Calculated properties

DFT-r2SCAN gives the (110) surface of MgScHfFe (P4mm) (8.6 Å film) a calculated band gap of 0.0 eV.
HSE12 gives a (001) film of AlGa2Au3 (about 10 Å thick ({001} on the underlying tetragonal axes)) a calculated band gap of 0.0 eV.